Computed values

CGe3 in P-4m2, #115 / PET-OMat-S (machine-learned potential) / ΔE_mix vs. Fd-3m Ge and Fd-3m C 508.5 meV atom⁻¹
C7Ge in P-43m, #215 / LDA+SOC (remark: doubtful: it includes the strain energy of another functional's geometry) / ΔE_mix vs. Fd-3m Ge and Fd-3m C 737.2 meV atom⁻¹